{"compound": "amorphous InGaZnO4", "system": "O atom (bonded to 2 Ga and 1 Zn; 3.25 Å from the defect) at an O vacancy (charge 0; the missing O was bonded to 2 In and 1 Zn; nearest metals In at 1.8 Å, In at 1.8 Å, Zn at 2.9 Å, Zn at 3.4 Å and Ga at 3.6 Å)", "method": "DFT-r2SCAN", "remark": "not checked against measurements; a learned potential made the glass; with the core hole its sign may differ", "O 1s BE shift (initial state only) vs. mean O BE of the defect-free film [eV]": 0.57, "initial-state ΔBE(O 1s) vs. the same atom without the defect [eV]": -0.05}